First-principles data

formula  space group  system  method  remark  isotropic ¹³C hyperfine coupling constant [MHz]  dipolar ¹³C hyperfine coupling constant T (A∥ = a_iso + 2T) [MHz]
C  Fd-3m, cubic  divacancy (VC–VC), charge 0, spin 1, about C2 symmetry, nucleus: C with 4 C at 1.54 to 1.55 Å, 2.43 Å from the atom with the most spin, mean of 2 alike  r²SCAN on HSE06 geometries  the ground state is unsure; may be spin-contaminated; in a test radical the isotropic part was over 25% off the all-electron value  16.1  2.19
4H-SiC  P63mc  O on C's site next to interstitial H, 4H polytype, charge 0, spin 1/2, on the quasi-cubic site of C, about C1 symmetry, nucleus: C with 4 Si at 1.88 to 1.89 Å, 4.66 Å from the atom with the most spin  PBEsol on HSE06 geometries  this charge is never the stable one; rough, as it's sensitive to the k-mesh  17.6  1.20